{"formula": "Mg₂CdZnTe₂Se₂", "sg": "Pmm2", "xc": "PBEsol+U", "mixing energy relative to Mg₂CdZnTe₄ and Mg₂CdZnSe₄ in the Pmm2 structure [meV/atom]": 19.21}